Crystal  Functional  Remark  Result
Ir(001)–TiO$_2$(001) (anatase structure) interface  r2SCAN+rVV10  this method failed a lab check: a work of adhesion's change between two substrates  interfacial work of separation 1.76 J/m²; W$_{ad}$ (capped at 2γ_metal) 1.76 J/m²; contact angle (CA) 120 deg
body-centered cubic Mo(110)/hexagonal Tc(10$\bar{1}$0) interface  r2SCAN+rVV10  -  interfacial work of separation 5.43 J/m²; d$_{min}$ (film–substrate) 2.40 Å; work function of the film minus that of the substrate 0.147 eV
tetragonal MoSi$_2$(001)/trigonal BaMg$_2$As$_2$(0001) interface, coincidence cell 2  r2SCAN+rVV10  this method failed a lab check: work of separation  interfacial work of separation 1.15 J/m²
tetragonal Sr$_2$Nb$_5$O$_9$(001)/rhombohedral AgInO$_2$(01$\bar{1}$2) interface  r2SCAN+rVV10  this method failed a lab check: work of separation  interfacial work of separation 1.36 J/m²
rhombohedral MoB$_2$(01$\bar{1}$2)/cubic Nb$_3$Pt(111) interface  r2SCAN+rVV10  -  interfacial work of separation 5.11 J/m²; d$_{min}$ (film–substrate) 2.28 Å; work function of the film minus that of the substrate 0.402 eV
NiAs-type RhTe(10$\bar{1}$0)/chalcopyrite AgAlTe$_2$(101) interface  r2SCAN+rVV10  this method failed a lab check: work of separation  interfacial work of separation 0.488 J/m²
trigonal MgO$_2$H$_2$(0001)/cubic Ge(100) interface, coincidence cell 3  r2SCAN+rVV10  -  interfacial work of separation 0.219 J/m²; d$_{min}$ (film–substrate) 2.57 Å; interfacial dipole -0.511 eV
trigonal Ac$_2$O$_3$(01$\bar{1}$1)/cubic Si(100) interface  r2SCAN+rVV10  -  interfacial work of separation 1.47 J/m²; d$_{min}$ (film–substrate) 1.67 Å; interfacial dipole -2.33 eV
CuZn(110)–TiO2-terminated SrTiO$_3$(001) (cubic perovskite type) interface  r2SCAN+rVV10  this method failed a lab check: a work of adhesion's change between two substrates  interfacial work of separation 0.910 J/m²; W$_{ad}$ (capped at 2γ_metal) 0.911 J/m²; contact angle (CA) 116 deg
trigonal CaO$_2$H$_2$(0001)/trigonal MgI$_2$(0001) interface  r2SCAN+rVV10  -  interfacial work of separation 0.180 J/m²; d$_{min}$ (film–substrate) 2.61 Å; interfacial dipole 0.0161 eV
cubic Mo$_3$Ge(100)/cubic TaN(100) interface  r2SCAN+rVV10  -  interfacial work of separation 3.25 J/m²; d$_{min}$ (film–substrate) 2.18 Å; work function of the film minus that of the substrate 0.862 eV
cubic ScPt$_3$(100)/trigonal CaZn$_2$P$_2$(10$\bar{1}$1) interface  r2SCAN+rVV10  this method failed a lab check: work of separation  interfacial work of separation 1.95 J/m²